## KReO4 [I4_1/a]
r²SCAN results
computed smallest valence-to-conduction band separation at the same k-point: 4.59 eV
computed band gap with SOC: 4.55 eV

## BaSrAu3 [Cmcm]
r²SCAN results
occupation n_5p per Ba atom: 6.0
normalized first moment of the occupied Ba 5p projected density of states about EF: -14.07 eV
occupation n_5d per Au atom: 9.8
normalized first moment of the occupied Au 5d projected density of states about EF: -4.48 eV

## CsRbV2O6 [C2/c]
r²SCAN+SOC results
VB spin splitting: 0.00 meV
valence-band spin-splitting coefficient α: 0.00 eV Å
conduction band spin-splitting energy: 0.00 meV
conduction band spin splitting parameter αc: 0.00 eV Å

## Sr6SbSe4 [Cmcm]
r²SCAN+rVV10 results
average net Bader charge per Sr atom: 1.42 e
average net Bader charge per Sb atom: -2.07 e
average net Bader charge per Se atom: -1.53 e